Simulation summary

gaseous Ni(CO)3(NMe3), name: tricarbonyl(trimethylamine)nickel
functional: ωB97M-V//ωB97X-D3(BJ)
remark: not checked against measurements
electron affinity (adiabatic, anion in loosely held pieces): 0.38 eV
vertical detachment energy (VDE) of the anion as a loosely bound fragment complex: 1.15 eV